Computed values

TaPd(110) slab [No. 123], 11.8 Å slab by WC -> workfunction 4.11 eV
VCu2 [I4/mmm], (001) surface, 11.3 Å film by r2SCAN+D3(BJ)-ATM -> workfunction 4.07 eV
NbMo4 [I4/m], (100) surface, 7.1 Å film by r2SCAN+rVV10 -> workfunction 4.33 eV
ScAlGe [C2/m], (100) surface, 8.2 Å film by LDA -> workfunction 3.40 eV
Ca2ScCu9(100) slab [No. 12], 8.2 Å slab by HSE06 -> workfunction 3.12 eV
Fe2Ni3Cu(101) slab [No. 123], 12.1 Å slab by r2SCAN -> workfunction 4.30 eV
Ti3MoIr(001) slab [No. 63], 4.4 Å slab by MS0 -> workfunction 4.32 eV
Ag2Cu3Al(001) slab [No. 10], 13.1 Å slab by r2SCAN+SOC -> workfunction 4.70 eV